DFT results

TiSi2-type TiGe2, (001) surface plane, 8.7 Å film by PET-OMat-S (machine-learned potential) -> surface energy 1.3 J/m2
baddeleyite-type TiO2 (space group P21/c, No. 14), (001) surface plane, 5.0 Å film by PET-MAD-S 1.6 (machine-learned potential) -> surface energy 0.8 J/m2; vs experiment: TiO2 (rutile, P42/mnm): mean surface energy = 2.2 J/m² (surface enthalpy)
B3N2P (space group Cm, No. 8), (010) surface plane, 5.3 Å film by MACE-MPA-0 (machine-learned potential) (remark: doubtful) -> surface energy 1.7 J/m2
Cu2Sb-type Fe2As, (100) surface plane, 7.3 Å film by r²SCAN+rVV10 (remark: doubtful: it includes the strain energy of another functional's geometry) -> surface energy 1.4 J/m2
SrCaF4 (space group P4/mmm, No. 123), (101) surface plane, 9.7 Å film by PBE+D3(BJ) (remark: doubtful: it includes the strain energy of another functional's geometry) -> surface energy 0.5 J/m2
rock-salt CsF (space group Fm-3m), (110) surface, 6.3 Å film by DFT-LDA (remark: doubtful: it includes the strain energy of another functional's geometry) -> surface energy 0.4 J/m2
chalcopyrite CuGaSe2, (110) surface plane, 7.9 Å film by PBE+D3(BJ) (remark: doubtful: it includes the strain energy of another functional's geometry) -> surface energy 0.6 J/m2
CrB-type CaSi, (001) surface plane, 9.7 Å film by PBE+D3(BJ) -> surface energy 1.0 J/m2
Co2PtAl (space group Pmmm), (110) surface, 6.4 Å film by SevenNet-l3i5 (machine-learned potential) -> surface energy 1.8 J/m2
MgZnO2 (space group P3m1), (11-20) surface, 8.2 Å film by DFT-LDA (remark: doubtful: it includes the strain energy of another functional's geometry) -> surface energy 1.4 J/m2
Fe3CoPdNi (space group Amm2, No. 38), (010) surface plane, 7.1 Å film by EAM (force field) -> surface energy 1.7 J/m2
PdPtS2 (space group P2/m, No. 10), (100) surface plane, 21.4 Å film by DFT (PBE) -> surface energy 0.6 J/m2